DFT results

| crystal | case | functional | remark | ε(+3/+2) − E_VBM, a-InGaZnO₄ [eV] |
|---|---|---|---|---|
| N replacing O near the amorphous SiO₂/amorphous InGaZnO₄ interface (structural model 2) | 1.5 Å into the amorphous InGaZnO4 from interface 1 | TASK | one site in one model; a metastable level in HSE06; the glass itself may hold the carrier; an unsure charge correction; the same calculation in HSE06 missed its lab check | 0.61 |